r²SCAN shifted to the HSE06 gap+SOC run on BiSbBr6 in C2 finished: n(0) = 2.40, high-frequency dielectric constant = 5.74, refractive index at a wavelength of 589 nm = 2.66, Δn(λ → ∞) = 0.066, birefringence at 589 nm = 0.112, direct absorption onset at α = 1 μm⁻¹ = 2.41 eV
r²SCAN+rVV10 shifted to the HSE06 gap run on CaGdCuTeSe2 in Cmcm finished: n(0) = 2.72, high-frequency dielectric constant = 7.38, refractive index at a wavelength of 589 nm = 3.04, Δn(λ → ∞) = 0.081, birefringence at 589 nm = 0.106, direct absorption onset at α = 1 μm⁻¹ = 2.21 eV